First-principles data

## LiInThTe3 [No. 63]
r²SCAN+rVV10 results
electrons per atom (filled shells, In 5s): 1.9
band centre from the valence band top (filled shells, In 5s): -3.24 eV
electrons per atom (filled shells, In 5p): 1.0
electrons per atom (filled shells, Th 6d): 2.4
electrons per atom (filled shells, Th 5f): 0.6
band centre from the valence band top (filled shells, Th 5f): -1.33 eV

## Cs2SbAs2 [No. 69]
r²SCAN+rVV10 results
electrons per atom (filled shells, Cs 5p): 6.0
band centre from the valence band top (filled shells, Cs 5p): -9.56 eV
electrons per atom (filled shells, Sb 5s): 1.7
band centre from the valence band top (filled shells, Sb 5s): -9.14 eV
electrons per atom (filled shells, Sb 5p): 3.6
band centre from the valence band top (filled shells, Sb 5p): -2.52 eV

## Ti6Al7 [No. 166]
DFT (r2SCAN) results
electrons per atom (filled shells, Ti 3d): 2.9
band centre from the Fermi level (filled shells, Ti 3d): -1.23 eV
electrons per atom (filled shells, Al 3p): 2.5
band centre from the Fermi level (filled shells, Al 3p): -3.57 eV

## CaAgAuSn [F-43m]
DFT (r2SCAN) results
electrons per atom (filled shells, Sn 5p): 3.5
band centre from the Fermi level (filled shells, Sn 5p): -2.86 eV

## C14H17FO4 [No. 2]
r²SCAN+rVV10 results
electrons per atom (filled shells, C 2p): 2.7
band centre from the valence band top (filled shells, C 2p): -4.89 eV
electrons per atom (filled shells, H 1s): 0.7
band centre from the valence band top (filled shells, H 1s): -5.35 eV
electrons per atom (filled shells, O 2p): 4.6
band centre from the valence band top (filled shells, O 2p): -4.70 eV

## Ca2NpO5 [No. 15]
r²SCAN+U results
electrons per atom (filled shells, Np 6d): 1.7
band centre from the valence band top (filled shells, Np 6d): -3.05 eV
electrons per atom (filled shells, Np 5f): 3.6
band centre from the valence band top (filled shells, Np 5f): -1.24 eV
electrons per atom (filled shells, O 2p): 4.8
band centre from the valence band top (filled shells, O 2p): -1.91 eV

## Ag2ScNpO6 [No. 14]
DFT (r2SCAN) results
electrons per atom (filled shells, Ag 4d): 9.8
band centre from the valence band top (filled shells, Ag 4d): -1.61 eV
electrons per atom (filled shells, Sc 3d): 1.2
band centre from the valence band top (filled shells, Sc 3d): -3.37 eV
electrons per atom (filled shells, Np 6d): 1.8
band centre from the valence band top (filled shells, Np 6d): -4.25 eV

## Sc2Rh5ZnB2 [No. 127]
DFT (r2SCAN) results
electrons per atom (filled shells, Sc 3d): 1.7
band centre from the Fermi level (filled shells, Sc 3d): -2.78 eV
electrons per atom (filled shells, Rh 4d): 8.3
band centre from the Fermi level (filled shells, Rh 4d): -3.03 eV
electrons per atom (filled shells, Zn 3d): 10
band centre from the Fermi level (filled shells, Zn 3d): -6.96 eV

## BaAu2GeSeS3 [No. 1]
r²SCAN+rVV10 results
electrons per atom (filled shells, Ge 4p): 2.2
electrons per atom (filled shells, Se 4p): 4.7
band centre from the valence band top (filled shells, Se 4p): -3.32 eV
electrons per atom (filled shells, S 3p): 4.8
band centre from the valence band top (filled shells, S 3p): -3.65 eV

## ordered PdSn0.25Ge0.75 [No. 6]
DFT (r2SCAN) results
electrons per atom (filled shells, Ge 4s): 1.5
band centre from the Fermi level (filled shells, Ge 4s): -8.83 eV
electrons per atom (filled shells, Ge 4p): 2.6
band centre from the Fermi level (filled shells, Ge 4p): -3.82 eV

## SrYIn [P4/nmm]
DFT (r2SCAN) results
electrons per atom (filled shells, Y 4d): 1.9
band centre from the Fermi level (filled shells, Y 4d): -1.35 eV
electrons per atom (filled shells, In 5s): 1.4
band centre from the Fermi level (filled shells, In 5s): -5.35 eV
electrons per atom (filled shells, In 5p): 3.2
band centre from the Fermi level (filled shells, In 5p): -1.11 eV

## Cs2CeF6 [No. 164]
DFT (r2SCAN) results
electrons per atom (filled shells, Cs 5p): 5.9
band centre from the valence band top (filled shells, Cs 5p): -4.07 eV
electrons per atom (filled shells, Ce 5d): 1.2
band centre from the valence band top (filled shells, Ce 5d): -1.64 eV
electrons per atom (filled shells, Ce 4f): 0.8
band centre from the valence band top (filled shells, Ce 4f): -0.67 eV

## La2MnRh4Ge3 [P-4m2]
DFT (r2SCAN) results
electrons per atom (filled shells, Rh 4d): 8.4
band centre from the Fermi level (filled shells, Rh 4d): -2.74 eV
electrons per atom (filled shells, Ge 4s): 1.4
band centre from the Fermi level (filled shells, Ge 4s): -9.18 eV
electrons per atom (filled shells, Ge 4p): 2.8
band centre from the Fermi level (filled shells, Ge 4p): -3.41 eV

## Y3AsSe6 [Cmc21]
r²SCAN+rVV10 results
electrons per atom (filled shells, Y 4d): 1.8
electrons per atom (filled shells, As 4s): 1.9
band centre from the valence band top (filled shells, As 4s): -10.24 eV
electrons per atom (filled shells, As 4p): 2.7
electrons per atom (filled shells, Se 4p): 4.6
band centre from the valence band top (filled shells, Se 4p): -2.19 eV

## Mn3Bi2Se2 [No. 12]
DFT (r2SCAN) results
electrons per atom (filled shells, Se 4p): 4.7
band centre from the Fermi level (filled shells, Se 4p): -3.84 eV

## Ti6NiTe2 [P-62m]
DFT (r2SCAN) results
electrons per atom (filled shells, Te 5p): 4.4
band centre from the Fermi level (filled shells, Te 5p): -5.30 eV

## RbHgIrF6 [No. 149]
DFT (r2SCAN) results
electrons per atom (filled shells, F 2p): 5.6
band centre from the valence band top (filled shells, F 2p): -5.02 eV

## C20H16Cl6N4O4 [No. 2]
r²SCAN+rVV10 results
electrons per atom (filled shells, N 2p): 3.1
band centre from the valence band top (filled shells, N 2p): -5.75 eV
electrons per atom (filled shells, Cl 3p): 5.1
band centre from the valence band top (filled shells, Cl 3p): -3.71 eV

## Ce2RuAl [P63cm]
DFT (r2SCAN) results
electrons per atom (filled shells, Ce 5d): 2.5
band centre from the Fermi level (filled shells, Ce 5d): -2.04 eV
electrons per atom (filled shells, Ce 4f): 1.1
band centre from the Fermi level (filled shells, Ce 4f): -0.87 eV
electrons per atom (filled shells, Ru 4d): 7.2
band centre from the Fermi level (filled shells, Ru 4d): -2.48 eV

## Ti3CO3 [No. 11]
DFT (r2SCAN) results
electrons per atom (filled shells, Ti 3d): 2.4
band centre from the Fermi level (filled shells, Ti 3d): -4.32 eV
electrons per atom (filled shells, C 2p): 3.4
band centre from the Fermi level (filled shells, C 2p): -4.07 eV
electrons per atom (filled shells, O 2p): 4.9
band centre from the Fermi level (filled shells, O 2p): -5.71 eV

## SrPdAgSn2 [No. 119]
DFT (r2SCAN) results
electrons per atom (filled shells, Pd 4d): 9.4
band centre from the Fermi level (filled shells, Pd 4d): -2.92 eV
electrons per atom (filled shells, Ag 4d): 9.8
band centre from the Fermi level (filled shells, Ag 4d): -5.31 eV
electrons per atom (filled shells, Sn 5s): 1.5
band centre from the Fermi level (filled shells, Sn 5s): -7.53 eV

## YB2C2 [I4/mcm]
DFT (r2SCAN) results
electrons per atom (filled shells, Y 4d): 1.8
band centre from the Fermi level (filled shells, Y 4d): -4.66 eV
electrons per atom (filled shells, B 2p): 2.3
electrons per atom (filled shells, C 2p): 3.4
band centre from the Fermi level (filled shells, C 2p): -5.64 eV

## SrIn3Ga2 [Immm]
DFT (r2SCAN) results
electrons per atom (filled shells, In 5s): 1.2
band centre from the Fermi level (filled shells, In 5s): -5.18 eV
electrons per atom (filled shells, In 5p): 1.9
band centre from the Fermi level (filled shells, In 5p): -3.26 eV
electrons per atom (filled shells, Ga 4s): 1.2
band centre from the Fermi level (filled shells, Ga 4s): -6.26 eV

## Ba2AuBi5 [No. 107]
r²SCAN+rVV10 results
electrons per atom (filled shells, Ba 5p): 6.0
band centre from the Fermi level (filled shells, Ba 5p): -13.81 eV
electrons per atom (filled shells, Au 5d): 9.7
band centre from the Fermi level (filled shells, Au 5d): -4.57 eV
electrons per atom (filled shells, Bi 6s): 1.9
band centre from the Fermi level (filled shells, Bi 6s): -10.79 eV

## BaHgSe2 [No. 26]
r²SCAN+rVV10 results
electrons per atom (filled shells, Ba 5p): 6.0
band centre from the valence band top (filled shells, Ba 5p): -12.38 eV
electrons per atom (filled shells, Hg 5d): 9.9
band centre from the valence band top (filled shells, Hg 5d): -6.55 eV
electrons per atom (filled shells, Se 4p): 5.2
band centre from the valence band top (filled shells, Se 4p): -1.69 eV

## LaInTeO6 [No. 163]
DFT (r2SCAN) results
electrons per atom (filled shells, La 5d): 1.0
band centre from the valence band top (filled shells, La 5d): -2.55 eV
electrons per atom (filled shells, La 4f): 0.2
band centre from the valence band top (filled shells, La 4f): -1.46 eV
electrons per atom (filled shells, In 5s): 0.5
band centre from the valence band top (filled shells, In 5s): -4.58 eV

## NdNi2Ge2 [No. 139]
DFT (r2SCAN) results
electrons per atom (filled shells, Ge 4p): 3.0
band centre from the Fermi level (filled shells, Ge 4p): -3.32 eV

## C10H10Br4I2N2O2U [No. 2]
r²SCAN+rVV10 results
electrons per atom (filled shells, I 5p): 4.8
band centre from the valence band top (filled shells, I 5p): -1.20 eV
electrons per atom (filled shells, Br 4p): 5.4
band centre from the valence band top (filled shells, Br 4p): -0.84 eV

## V2Pd9Cu [No. 123]
DFT (r2SCAN) results
electrons per atom (filled shells, V 3d): 3.7
band centre from the Fermi level (filled shells, V 3d): -2.05 eV
electrons per atom (filled shells, Pd 4d): 9.3
band centre from the Fermi level (filled shells, Pd 4d): -2.98 eV
electrons per atom (filled shells, Cu 3d): 9.8
band centre from the Fermi level (filled shells, Cu 3d): -2.00 eV

## MnPdGe [P-62m]
DFT (r2SCAN) results
electrons per atom (filled shells, Mn 3d): 5.5
band centre from the Fermi level (filled shells, Mn 3d): -3.28 eV
electrons per atom (filled shells, Pd 4d): 9.3
band centre from the Fermi level (filled shells, Pd 4d): -3.96 eV
electrons per atom (filled shells, Ge 4s): 1.5
band centre from the Fermi level (filled shells, Ge 4s): -9.49 eV

## KSmGeSe4 [No. 4]
r²SCAN+rVV10 results
electrons per atom (filled shells, Se 4p): 4.6
band centre from the valence band top (filled shells, Se 4p): -1.83 eV

## PrNi4B [No. 191]
DFT (r2SCAN) results
electrons per atom (filled shells, Pr 5d): 2.5
band centre from the Fermi level (filled shells, Pr 5d): -3.01 eV
electrons per atom (filled shells, Ni 3d): 8.8
band centre from the Fermi level (filled shells, Ni 3d): -2.09 eV
electrons per atom (filled shells, B 2p): 2.6
band centre from the Fermi level (filled shells, B 2p): -4.31 eV